Simulation summary

GaF3(01-12) with one added GaF3 unit, reaction Ga(NMe2)* + F* + Ga(NMe2)3(g) → Ga(NMe2)2* + GaF(NMe2)2(g) at the added Ga atom (originally bonded to 6 F), cell area 2.01 nm² | HSE06-D3(BJ)//r²SCAN+rVV10 (remark: not checked against measurements; a state may be metastable) | reaction energy of the ligand's uptake: -0.99 eV
β-ZrF4 (100) facet, reaction Zr* + F* + iPrOH(g) → Zr(OiPr)* + HF(g) at a top Zr atom (originally bonded to 6 F), cell area 1.54 nm² | ωB97M-V//r²SCAN+rVV10 (remark: not checked against measurements) | reaction energy of the ligand's uptake: -0.20 eV